interstitial H in amorphous In-Ga-Zn-O with an In:Ga:Zn atomic ratio of 4:1:1, 174-atom cell, configuration 5, Fermi energy at the conduction band edge, ½H2 reference / HISS (remark: a learned potential made the glass; not checked against measurements; includes a lasting rearrangement of the glass) / minimum formation energy across sites in the -1 charge state (O–H configuration with two electrons trapped nearby): 0.07 eV
an O vacancy in amorphous In-Ga-Zn oxide (In:Ga:Zn = 3:2:1), 174-atom sample no. 8, Fermi level at the conduction band minimum, against ½O2 / HISS (remark: a learned potential made the glass; not checked against measurements) / defect formation energy at the lowest-energy site, q = +2: 2.88 eV
hydrogen interstitial (H_i) in amorphous In-Zn oxide with In:Zn = 1:3, 153-atom cell, configuration 3, Fermi energy at the conduction band edge, ½H2 reference / HISS (remark: a learned potential made the glass; not checked against measurements; includes a lasting rearrangement of the glass) / minimum formation energy across sites in the -1 charge state (O–H configuration with two electrons trapped nearby): 0.37 eV
hydrogen interstitial (H_i) in amorphous Sn-Zn oxide with Sn:Zn = 1:2, 154-atom cell, configuration 4, Fermi energy at the conduction band edge, ½H2 reference / HSE06 (remark: a learned potential made the glass; not checked against measurements; includes a lasting rearrangement of the glass) / minimum formation energy across sites in the -1 charge state (O–H configuration with two electrons trapped nearby): 0.20 eV